r2SCAN meta-GGA predicts that luzonite Ga3AlAs4 (P-43m) has a bulk modulus of 73 GPa. r2SCAN meta-GGA predicts that Mo$_2$Nb$_2$Ba$_3$O$_{12}$ (C2/c) has a bulk modulus of 186 GPa.